α-cristobalite SiO2(101) with 4.9 single silanols per nm², etch step (*O)SiF3 + HF(g) + NH3(g) → *OH + NH3(g) + SiF4(g) (HF breaking the last Si-O back bond, with NH3 as the proton's relay), 1.63 nm² cell by transition-state theory on RPBE//r2SCAN+rVV10 (remark: r2SCAN+rVV10 missed its lab check on barriers; a barrierless path may exist; a higher saddle may lie on the way; a lower path may exist; a proton is already shared or passed in the adsorbed state; the products lie above the transition state; the saddle covers only a later part of the step; this method's largest rise lies between other states) -> log10 of the rate constant in s⁻¹ for reaction from the adsorbed state at 25 °C 6.9, log10 of the rate constant in s⁻¹ for reaction from the adsorbed state at 250 °C 9.9, log10 of the rate constant in s⁻¹ for reaction from the adsorbed state at 600 °C 11.5